Within LDA, substitutional Co in elemental ruthenium (dopant: Co, 2.78%) (remark: doubtful: the k-mesh, or the interpolation on it, may be too coarse) is found to have a density of states within about 0.4 eV of the Fermi energy of 0.839 states/eV per atom.
Nb4W8TaMo [Amm2, #38] was studied in PBE, where its density of states within about 0.4 eV of the Fermi energy equals 0.516 states/eV per atom and its enthalpy of mixing ΔH_mix from the Fmm2 end members Nb2W4Mo and Nb2W4Ta equals -17.88 meV/atom.
Within r2SCAN, W substituting for V in TiVSi4 [P21/m] (1 in 4) is found to have a density of states within about 0.4 eV of the Fermi energy of 0.449 states/eV per atom.
Within WC, L12 PdCu3 [Pm-3m] is found to have a density of states within about 0.4 eV of the Fermi energy of 0.379 states/eV per atom.
The neutral O vacancy (next to 1 Nb and 2 Ru) in RuNbO4 [Cmmm, #65] (24-site supercell) was studied in PBE, where its density of states within about 0.4 eV of the Fermi energy equals 0.555 states/eV per atom.
Ta incorporated on the Hf sublattice in HfTiTe4 [P-3m1, #164] (sublattice concentration 1/4) was studied in PBE, where its density of states within about 0.4 eV of the Fermi energy equals 0.406 states/eV per atom.
Zr4CuAuSe8 [F-43m, #216] was studied in GFN1-xTB (tight binding), where its density of states within about 0.4 eV of the Fermi energy equals 0.869 states/eV per atom, its G_Hill equals 18.16 GPa, its E_Hill equals 50.27 GPa, its highest Γ-point phonon frequency of the simulation cell equals 260.0 cm-1 and its enthalpy of mixing ΔH_mix from the Fd-3m end members Zr2CuSe4 and Zr2AuSe4 equals -1.363 meV/atom.
Ga incorporated on the Si sublattice in LaRu3Si2 [P6/mmm, #191] (dopant: Ga, 16.7%) was studied in PBE, where its density of states within about 0.4 eV of the Fermi energy equals 0.844 states/eV per atom.
Pt3CuAl4 [R3, #146] was studied in r²SCAN+rVV10 (remark: doubtful), where its density of states within about 0.4 eV of the Fermi energy equals 0.211 states/eV per atom.
Within optB88-vdW, a neutral Pd antisite on the Se site in orthorhombic palladium diselenide (24-site supercell) (remark: doubtful: the average over energy may be far from the value at the Fermi level itself, and can even change the other way) is found to have a density of states within about 0.4 eV of the Fermi energy of 0.617 states/eV per atom.
The neutral O interstitial in Sn2Si3 [Cm, #8] (30-site supercell) was studied in r2SCAN, where its density of states within about 0.4 eV of the Fermi energy equals 0.155 states/eV per atom.
pentatantalum trisilicide [Fmmm, #69] was studied in LDA, where its density of states within about 0.4 eV of the Fermi energy equals 0.355 states/eV per atom.
Within PBEsol, the neutral Hf vacancy in HfTiC2 [R-3m, #166] (28-site supercell) is found to have a density of states within about 0.4 eV of the Fermi energy of 0.288 states/eV per atom.
Within MS2, Nb2CuAl [Pmmm, #47] is found to have a density of states within about 0.4 eV of the Fermi energy of 0.615 states/eV per atom.
Within PBE, In substituting for Pd in Pt3PdSi2 [C222] (1 in 4) is found to have a density of states within about 0.4 eV of the Fermi energy of 0.376 states/eV per atom.
Within r²SCAN+SOC, tungsten mononitride [P63mc, #186] is found to have a density of states within about 0.4 eV of the Fermi energy of 0.625 states/eV per atom.
MoAlB MAB phase was studied in SCAN, where its density of states within about 0.4 eV of the Fermi energy equals 0.204 states/eV per atom.
Within rev-vdW-DF2, the neutral Si vacancy (site 6 of 7) in W3MoGeSi7 [Pm, #6] (24-site supercell) is found to have a density of states within about 0.4 eV of the Fermi energy of 0.378 states/eV per atom.
In incorporated on the Mg sublattice (next to 10 Mg and 2 Sb) in Mg6CuSb [Amm2, #38] (dopant: In, 2.08%) was studied in PBEsol, where its density of states within about 0.4 eV of the Fermi energy equals 0.361 states/eV per atom.
The neutral Ni vacancy in NiFe [R-3m, #166] (32-site supercell) was studied in PBEsol, where its density of states within about 0.4 eV of the Fermi energy equals 1.115 states/eV per atom, its spin polarisation in the vicinity of the Fermi level equals -39.82 %, its total spin magnetic moment of the cell equals 49.64 Bohr magnetons and its highest spin moment of any atom equals 2.505 Bohr magnetons.
TaRuN [P4/nmm, #129] was studied in PBE, where its density of states within about 0.4 eV of the Fermi energy equals 0.689 states/eV per atom.
Ga2AlN2As [P3m1, #156] was studied in SCAN, where its density of states within about 0.4 eV of the Fermi energy equals 0.167 states/eV per atom.
A neutral Cu antisite on the Ca site in CaCu5 [P6/mmm, #191] (36-site supercell) was studied in PBEsol, where its density of states within about 0.4 eV of the Fermi energy equals 0.381 states/eV per atom.
Within r2SCAN, N incorporated on the C sublattice (site 5 of 5) in MoSi4C5 [P3m1, #156] (dopant: N, 20%) is found to have a density of states within about 0.4 eV of the Fermi energy of 0.301 states/eV per atom.
Within PBEsol, Ge substituting for Sb in Sb [C2/m] (under +0.75% of biaxial strain in the (11-20) plane, 12.5% Ge) (remark: doubtful) is found to have a density of states within about 0.4 eV of the Fermi energy of 0.351 states/eV per atom.
Within PBEsol+D3(BJ), B incorporated on the Si sublattice (site 1 of 4) in Sn2Si4C5Ge [Cm, #8] (sublattice concentration 1/12) is found to have a density of states within about 0.4 eV of the Fermi energy of 0.027 states/eV per atom.
PdTeSe [P213, #198] was studied in r²SCAN+rVV10, where its density of states within about 0.4 eV of the Fermi energy equals 0.534 states/eV per atom.
Within PBEsol, As incorporated on the Ge sublattice (next to 3 Hf and 1 Sn) in SnHfGe2 [R3m, #160] (dopant: As, 7.14%) (remark: doubtful: the average over energy may be far from the value at the Fermi level itself, and can even change the other way) is found to have a density of states within about 0.4 eV of the Fermi energy of 0.295 states/eV per atom.
Within LDA, Ti5Al2C3 [R-3m, #166] is found to have a density of states within about 0.4 eV of the Fermi energy of 0.352 states/eV per atom.
Within LDA, Ni substituting for Co in C15 TiCo2 [Fd-3m] (1 in 16) is found to have a density of states within about 0.4 eV of the Fermi energy of 1.392 states/eV per atom.
Within r2SCAN, TaWS3Se [P3m1, #156] (remark: doubtful) is found to have a density of states within about 0.4 eV of the Fermi energy of 0.324 states/eV per atom.
Within PBEsol, Ta8B3C [P422, #89] is found to have a density of states within about 0.4 eV of the Fermi energy of 0.449 states/eV per atom, a G_Hill of 176.9 GPa, an E_Hill of 435.8 GPa, a highest Γ-point phonon frequency of the simulation cell of 579.0 cm-1, a Hill-averaged Poisson ratio of 0.232 and a polycrystalline longitudinal sound velocity of 5.690 km/s.